| compound | system | theory | remark | core-level Zn 2p binding-energy shift (relative to its element's mean in the defect-free film) [eV] |
|---|---|---|---|---|
| amorphous In-Ga-Zn-O (In:Ga:Zn = 1:1:2) | Zn atom (neighbours O at 1.92, 2.00 and 2.06 Å; H at 1.65 Å; nearest metal Zn at 2.81 Å; 1.65 Å from the defect) at an O vacancy holding one H (charge +1; as H on metal; the missing O was bonded to 1 In and 2 Zn; nearest metals Zn at 1.8 Å, In at 2.0 Å, Zn at 2.8 Å, Zn at 2.9 Å and Zn at 3.0 Å) | r2SCAN ΔSCF | not checked against measurements; a learned potential made the glass; without the cell's charged background, about 0.2 eV higher per unit of positive charge | 0.40 |